Co1 Ni3 Pt2 Ru1 (Imm2) by r2SCAN -> net magnetic moment μ 0.85 μ_B/atom
Cd1 S1 Se4 Zn4 (I-4m2), neutral sulfur self-interstitial, 30-site supercell by r²SCAN+D4 -> computed widest DOS gap near the Fermi level E_F 1.462 eV, computed E_LUMO − E_HOMO 1.462 eV